crystal  symmetry  case  theory  remark  result
La-Co-Sn compound La₃CoSn₇  Amm2, No. 38  (001) face  RPBE  -  hydrogen adsorption energy calculated with the RPBE functional -0.18 eV; RPBE E_ad(OH) -1.43 eV; H adsorption energy minus OH adsorption energy (RPBE) 1.25 eV
fluorite-type CoSi2  Fm-3m  (111) surface  RPBE  -  hydrogen adsorption energy calculated with the RPBE functional -0.38 eV; sulfur adsorption energy calculated with the RPBE functional -0.71 eV; RPBE adsorption energy difference E_ads(H) − E_ads(S) 0.33 eV
sodium manganese nitride NaMn₂N₃  Cmc2₁, No. 36  (001) face  RPBE  -  hydrogen adsorption energy calculated with the RPBE functional -0.28 eV
potassium tin sulfide K₂SnS₂  P2₁/c, No. 14  (111̄) face  RPBE  relaxed again to a b axis 9% longer than its try's  hydrogen adsorption energy calculated with the RPBE functional 0.98 eV
Heusler Ru₂SiTi (110) surface  -  slab: large  RPBE  -  hydrogen adsorption energy calculated with the RPBE functional -0.614 eV
Heusler Cu2TiIn  Fm-3m  (110) surface, slab: large  RPBE  -  hydrogen adsorption energy calculated with the RPBE functional -0.49 eV; RPBE E_ad(OH) -1.178 eV; H adsorption energy minus OH adsorption energy (RPBE) 0.69 eV
AlZr4N3  P63/mmc  (10-10) surface  RPBE  -  hydrogen adsorption energy calculated with the RPBE functional -0.73 eV
Y2CuS  Cmcm  (010) surface  RPBE  -  hydrogen adsorption energy calculated with the RPBE functional -0.44 eV
Gd4SiS3  I4/mmm  (100) surface  RPBE  -  hydrogen adsorption energy calculated with the RPBE functional 0.05 eV
zirconium copper germanide ZrCuGe  Pnma, No. 62  (210) face  RPBE  -  hydrogen adsorption energy calculated with the RPBE functional -0.45 eV
titanium platinum silicide TiPtSi  Pnma, No. 62  (210) face, slab: large  RPBE  -  hydrogen adsorption energy calculated with the RPBE functional -0.35 eV; nitrogen adsorption energy calculated with the RPBE functional -1.41 eV; RPBE adsorption energy difference E_ads(H) − E_ads(N) 1.062 eV
AsHoSe (100) surface  Pnma, No. 62  -  RPBE  -  hydrogen adsorption energy calculated with the RPBE functional 0.69 eV
zirconium molybdenum silicide ZrMoSi  Pnma, No. 62  -  RPBE  -  hydrogen adsorption energy calculated with the RPBE functional -0.93 eV
radium copper bismuth antimonide RaCu₂BiSb  P4/nmm, No. 129  (111) face  RPBE  -  hydrogen adsorption energy calculated with the RPBE functional 0.17 eV; sulfur adsorption energy calculated with the RPBE functional -0.71 eV; RPBE adsorption energy difference E_ads(H) − E_ads(S) 0.88 eV
Sc2Mn3Ir  C2/m  (20-1) surface  RPBE  -  hydrogen adsorption energy calculated with the RPBE functional -0.63 eV; sulfur adsorption energy calculated with the RPBE functional -2.594 eV; RPBE adsorption energy difference E_ads(H) − E_ads(S) 1.97 eV
hafnium zirconium carbide HfZr₅C₅  C2/m, No. 12  (010) face  RPBE  -  hydrogen adsorption energy calculated with the RPBE functional -0.97 eV; RPBE E_ad(OH) -1.543 eV; H adsorption energy minus OH adsorption energy (RPBE) 0.57 eV
niobium aluminum carbide Nb₄AlC₂  P6₃/mmc, No. 194  (0001) face, slab: large  RPBE  -  hydrogen adsorption energy calculated with the RPBE functional -1.14 eV; RPBE E_ad(OH) -1.722 eV; H adsorption energy minus OH adsorption energy (RPBE) 0.58 eV
magnesium cadmium zinc selenide MgCd₂ZnSe₄  I4̄, No. 82  (110) face  RPBE  -  hydrogen adsorption energy calculated with the RPBE functional 0.74 eV
Mg-Ag-In compound Mg₄Ag₅In  P4/mmm, No. 123  (001) face  RPBE  relaxed again to a volume 8% larger than its try's  hydrogen adsorption energy calculated with the RPBE functional 0.24 eV
Ca-Ni compound CaNi  R3̄m, No. 166  (0001) face  RPBE  -  hydrogen adsorption energy calculated with the RPBE functional -0.46 eV; oxygen adsorption energy calculated with the RPBE functional -1.86 eV; RPBE adsorption energy difference E_ads(H) − E_ads(O) 1.40 eV
Se₂TeZn₃ (010) surface  Cc, No. 9  -  RPBE  -  hydrogen adsorption energy calculated with the RPBE functional 1.66 eV
yttrium platinum aluminum silicide Y₂Pt₄AlSi₃  P4̄m2, No. 115  (112) face  RPBE  -  hydrogen adsorption energy calculated with the RPBE functional -0.31 eV
Fe2AlB2  Cmmm  (111) surface  RPBE  -  hydrogen adsorption energy calculated with the RPBE functional -0.351 eV
Nb-Tc compound Nb₂Tc  I4/mmm, No. 139  -  RPBE  -  hydrogen adsorption energy calculated with the RPBE functional -0.69 eV; sulfur adsorption energy calculated with the RPBE functional -2.91 eV; RPBE adsorption energy difference E_ads(H) − E_ads(S) 2.21 eV